Simulation summary

Na3P (P63/mmc) | HSE06+D3 | computed smallest direct gap 1.41 eV | mass per unit volume 1.96 g/cm^3 | energy relative to competing phases -194 meV per atom; vs measured: density 1.74 g/cm³ (Na3As type, 298 K)
Hf7TiO16 (P1) | r2SCAN with the gap of HSE06, with independent particles | extinction coefficient κ of the film at a wavelength of 193 nm 0.30 | thin-film refractive index (n) at λ = 193 nm 2.67